First-principles data

compound	system	method	remark	result
model SiOCH: methylated a-SiO2, 2.8 Si-CH3 nm⁻², 1.4 OH nm⁻²	reaction ethanedithiol → C2H5S2* + H* (by S-H scission, opening one of the surface's Si-O bonds; ethanedithiol = 1,2-ethanedithiol), 1.45 nm² cell	ωB97M-V//r2SCAN+rVV10	not checked against measurements; one patch of a glass that a learned potential made; the slab may have a lower form	adsorbed-product state energy with respect to the isolated reactants -0.39 eV
dissociation step *CHCC(C)CC → *CCCC + *CHC on the (10-11) facet of Ru	-	rev-vdW-DF2	not checked against measurements	reaction energy E_rxn, non-interacting separate adsorbates -0.32 eV
bare Cu(111) slab	reaction Mo(NMe2)4 → C8H23MoN4* + H* (by C-H scission; Mo(NMe2)4 = tetrakis(dimethylamido)molybdenum), 0.88 nm² cell	rev-vdW-DF2//r2SCAN+rVV10	not checked against measurements	energy change from isolated reactants to adsorbed products, surface annealed -0.77 eV
the reaction Ni(CO)3* → Ni(CO)2* + CO* on Al/Ni-terminated NiAl(110)	-	optB88-vdW//rev-vdW-DF2	this method puts whole depositions too far uphill	reaction energy E_rxn, non-interacting separate adsorbates -0.04 eV
reaction step from WO2Cl2* and AlH3* to AlH3Cl* and WO2Cl* on the W(110) facet	-	r2SCAN+rVV10//rev-vdW-DF2	this method puts whole depositions too far uphill; a pose with a barely broken bond is lower	reaction energy E_rxn, non-interacting separate adsorbates -0.75 eV
the reaction CCHCHCHC* → CCHCHCC* + H* on Al/Sc-terminated Al3Sc(111)	-	r2SCAN+rVV10//rev-vdW-DF2	not checked against measurements	reaction energy E_rxn, non-interacting separate adsorbates 0.37 eV
the reaction (CH3)3CNH* → (CH3)3CN* + H* on Si-terminated hexagonal MoSi2(10-11)	-	rev-vdW-DF2	not checked against measurements	reaction energy E_rxn, non-interacting separate adsorbates -0.01 eV
Rh(CH2CHCH2)3* → Rh(CH2CHCH2)2* + CH2CHCH2* reaction on silicon-terminated MnP-type RhSi(011) (axes b < a < c)	-	rev-vdW-DF2	this method puts whole depositions too far uphill	reaction energy E_rxn, non-interacting separate adsorbates -2.28 eV
a-Si3N4 with 4.3 NH2/nm² and 4.3 NH/nm²	reaction N-H* + Ru(EtCp)2 → N-Ru(EtCp)* + EtCpH (Ru(EtCp)2 = bis(ethylcyclopentadienyl)ruthenium) at a full inhibitor layer of acetic acid (bound by AcOH + NH2* → C2H3O2* + NH3; 4.3 per nm²), less one molecule per cell,, 1.16 nm² cell	r2SCAN+rVV10	not checked against measurements; its edge-sharing tetrahedra may be unusually reactive; one patch of a glass that a learned potential made; the separated products may be too high; the slab has a lower form	ΔEr for non-interacting reactants going to non-interacting products 2.63 eV
clean GaP (110)	reaction Al (adatom) + Ga (top layer) → Al (top layer) + Ga (adatom) (an adatom's exchange into the top layer), 1.25 nm² cell	rev-vdW-DF2//r2SCAN+rVV10	not checked against measurements	reaction energy -0.71 eV
a-SiCN:H with 39 at.% H (modeled as Si36N22C28H54)	reaction Si-C + H2 → Si-H + H-C of one molecule with one Si-C bond, mean over 3 typical bonds	rev-vdW-DF2 on r2SCAN+rVV10 geometries	the same calculation in r2SCAN+rVV10 missed its lab check on reaction energies; the glass is a bond-switching model	reaction energy ΔE referenced to the isolated molecule and the bare glass, negative if favorable 1.54 eV
reaction cyclo[C(CF3)CHC(CF3)OSiO]* → SiOC(CF3)(CHC(CF3)(O))* on Rh(211)	-	optB88-vdW//rev-vdW-DF2	not checked against measurements	reaction energy E_rxn, non-interacting separate adsorbates 0.12 eV